| Formula | Space group | Functional | Result |
|---|---|---|---|
| Ti3Ca2O8 | C2/m | DFT-r2SCAN | conduction-band density-of-states effective mass 3.4 mₑ; effective conduction band density of states (300 K) 1.6e+20 cm⁻³; ΔE to next CB 0.09 eV; hole mass 2.4 mₑ; hole density-of-states effective mass 5.5 mₑ; effective density of states at the valence band edge at 300 K 3.2e+20 cm⁻³ |
| Sr2SeAt2 | P-3m1 | r2SCAN+rVV10 | conduction-band density-of-states effective mass 1.4 mₑ; effective conduction band density of states (300 K) 4.3e+19 cm⁻³; ΔE to next CB 1.74 eV; hole mass 1.3 mₑ; hole density-of-states effective mass 2.1 mₑ; effective density of states at the valence band edge at 300 K 7.6e+19 cm⁻³ |
| AlNSCl3 | P2_1/c | r2SCAN+rVV10 | conduction-band density-of-states effective mass 15 mₑ; effective conduction band density of states (300 K) 1.5e+21 cm⁻³; ΔE to next CB 0.00 eV; hole mass 8.6 mₑ; hole density-of-states effective mass 14 mₑ; effective density of states at the valence band edge at 300 K 1.3e+21 cm⁻³ |
| TiFe4Bi4SrO15 | Cm | r2SCAN+U | conduction-band density-of-states effective mass 3.6 mₑ; effective conduction band density of states (300 K) 1.7e+20 cm⁻³; splitting between the lowest CB and the next like-spin CB 0.01 eV; hole mass 2.0 mₑ; hole density-of-states effective mass 2.7 mₑ; effective density of states at the valence band edge at 300 K 1.1e+20 cm⁻³ |
| Mo3S7Cl4 | P2_1/c | r2SCAN+rVV10 | conduction-band density-of-states effective mass 3.9 mₑ; effective conduction band density of states (300 K) 1.9e+20 cm⁻³; ΔE to next CB 0.00 eV; hole mass 20 mₑ; hole density-of-states effective mass 14 mₑ; effective density of states at the valence band edge at 300 K 1.3e+21 cm⁻³ |
| RbCdAsF6 | P312 | DFT-r2SCAN | conduction-band density-of-states effective mass 15 mₑ; effective conduction band density of states (300 K) 1.4e+21 cm⁻³; ΔE to next CB 0.54 eV; hole mass 11 mₑ; hole density-of-states effective mass 15 mₑ; effective density of states at the valence band edge at 300 K 1.5e+21 cm⁻³ |
| AgRbSe | P6_3/mmc | r2SCAN+rVV10 | conduction-band density-of-states effective mass 0.13 mₑ; effective conduction band density of states (300 K) 1.1e+18 cm⁻³; ΔE to next CB 0.95 eV; hole mass 0.43 mₑ; hole density-of-states effective mass 1.1 mₑ; effective density of states at the valence band edge at 300 K 3.1e+19 cm⁻³ |
| In2Rb4S5 | P-1 | r2SCAN+rVV10 | conduction-band density-of-states effective mass 0.35 mₑ; effective conduction band density of states (300 K) 5.1e+18 cm⁻³; ΔE to next CB 0.92 eV; hole mass 6.9 mₑ; hole density-of-states effective mass 5.6 mₑ; effective density of states at the valence band edge at 300 K 3.3e+20 cm⁻³ |
| InY2Rb3O6 | C2/m | DFT-r2SCAN | conduction-band density-of-states effective mass 0.41 mₑ; effective conduction band density of states (300 K) 6.6e+18 cm⁻³; ΔE to next CB 1.82 eV; hole mass 4.0 mₑ; hole density-of-states effective mass 5.8 mₑ; effective density of states at the valence band edge at 300 K 3.5e+20 cm⁻³ |
| ScAgCaTe3 | Cmcm | r2SCAN+rVV10 | conduction-band density-of-states effective mass 1.0 mₑ; effective conduction band density of states (300 K) 2.5e+19 cm⁻³; ΔE to next CB 0.00 eV; hole mass 0.52 mₑ; hole density-of-states effective mass 0.99 mₑ; effective density of states at the valence band edge at 300 K 2.5e+19 cm⁻³ |
| Ag2La2O2SeS | P4mm | DFT-r2SCAN | conduction-band density-of-states effective mass 0.35 mₑ; effective conduction band density of states (300 K) 5.1e+18 cm⁻³; ΔE to next CB 1.17 eV; hole mass 0.78 mₑ; hole density-of-states effective mass 1.6 mₑ; effective density of states at the valence band edge at 300 K 5.2e+19 cm⁻³ |
| ZrSrGeO5 | C2/c | DFT-r2SCAN | conduction-band density-of-states effective mass 0.55 mₑ; effective conduction band density of states (300 K) 1e+19 cm⁻³; ΔE to next CB 0.74 eV; hole mass 1.1 mₑ; hole density-of-states effective mass 5.8 mₑ; effective density of states at the valence band edge at 300 K 3.5e+20 cm⁻³ |
| VTiLa2O6 | P2_1/c | r2SCAN+U | conduction-band density-of-states effective mass 3.4 mₑ; effective conduction band density of states (300 K) 1.6e+20 cm⁻³; splitting between the lowest CB and the next like-spin CB 0.04 eV; hole mass 5.9 mₑ; hole density-of-states effective mass 7.5 mₑ; effective density of states at the valence band edge at 300 K 5.2e+20 cm⁻³ |
| Cs2Bi2Al2O7 | P-3m1 | DFT-r2SCAN | conduction-band density-of-states effective mass 1.3 mₑ; effective conduction band density of states (300 K) 3.6e+19 cm⁻³; ΔE to next CB 1.03 eV; hole mass 2.5 mₑ; hole density-of-states effective mass 5.0 mₑ; effective density of states at the valence band edge at 300 K 2.8e+20 cm⁻³ |
| ErVO4 | I41/a | DFT-r2SCAN | conduction-band density-of-states effective mass 3.2 mₑ; effective conduction band density of states (300 K) 1.5e+20 cm⁻³; ΔE to next CB 0.01 eV; hole mass 2.9 mₑ; hole density-of-states effective mass 5.8 mₑ; effective density of states at the valence band edge at 300 K 3.5e+20 cm⁻³ |
| CsCO2N4 | P-1 | DFT-r2SCAN | conduction-band density-of-states effective mass 23 mₑ; effective conduction band density of states (300 K) 2.7e+21 cm⁻³; ΔE to next CB 0.62 eV; hole mass 20 mₑ; hole density-of-states effective mass 13 mₑ; effective density of states at the valence band edge at 300 K 1.2e+21 cm⁻³ |
| delta-VO5P | - | DFT-r2SCAN | conduction-band density-of-states effective mass 3.4 mₑ; effective conduction band density of states (300 K) 1.6e+20 cm⁻³; ΔE to next CB 0.03 eV; hole mass 7.1 mₑ; hole density-of-states effective mass 10 mₑ; effective density of states at the valence band edge at 300 K 7.9e+20 cm⁻³ |
| TcTlHBr6 | P1 | r2SCAN+rVV10 | conduction-band density-of-states effective mass 7.2 mₑ; effective conduction band density of states (300 K) 4.9e+20 cm⁻³; splitting between the lowest CB and the next like-spin CB 0.09 eV; hole mass 6.0 mₑ; hole density-of-states effective mass 7.4 mₑ; effective density of states at the valence band edge at 300 K 5e+20 cm⁻³ |
| GaAg2NaF8 | C2/m | DFT-r2SCAN | conduction-band density-of-states effective mass 12 mₑ; effective conduction band density of states (300 K) 1e+21 cm⁻³; splitting between the lowest CB and the next like-spin CB 0.03 eV; hole mass 5.2 mₑ; hole density-of-states effective mass 9.2 mₑ; effective density of states at the valence band edge at 300 K 7e+20 cm⁻³ |
| IrPbLi2O6 | R3 | DFT-r2SCAN | conduction-band density-of-states effective mass 1.8 mₑ; effective conduction band density of states (300 K) 5.9e+19 cm⁻³; splitting between the lowest CB and the next like-spin CB 0.50 eV; hole mass 2.9 mₑ; hole density-of-states effective mass 5.1 mₑ; effective density of states at the valence band edge at 300 K 2.9e+20 cm⁻³ |
| Al2BiTe4 | I4/m | r2SCAN+rVV10 | conduction-band density-of-states effective mass 2.0 mₑ; effective conduction band density of states (300 K) 7.2e+19 cm⁻³; splitting between the lowest CB and the next like-spin CB 1.11 eV; hole mass 0.80 mₑ; hole density-of-states effective mass 2.2 mₑ; effective density of states at the valence band edge at 300 K 7.9e+19 cm⁻³ |
| C10H10AuClN2S2 | C2/c | r2SCAN+rVV10 | conduction-band density-of-states effective mass 3.4 mₑ; effective conduction band density of states (300 K) 1.6e+20 cm⁻³; ΔE to next CB 0.00 eV; hole mass 2.5 mₑ; hole density-of-states effective mass 9.4 mₑ; effective density of states at the valence band edge at 300 K 7.3e+20 cm⁻³ |
| NaMgF3 | Pm-3m | DFT-r2SCAN | conduction-band density-of-states effective mass 0.56 mₑ; effective conduction band density of states (300 K) 1.1e+19 cm⁻³; hole mass 3.5 mₑ; hole density-of-states effective mass 15 mₑ; effective density of states at the valence band edge at 300 K 1.4e+21 cm⁻³; energy offset between the first and second valence bands 0.00 eV |
| Zr2As2O12S | Cc | DFT-r2SCAN | conduction-band density-of-states effective mass 10 mₑ; effective conduction band density of states (300 K) 8.4e+20 cm⁻³; ΔE to next CB 0.00 eV; hole mass 6.7 mₑ; hole density-of-states effective mass 6.8 mₑ; effective density of states at the valence band edge at 300 K 4.4e+20 cm⁻³ |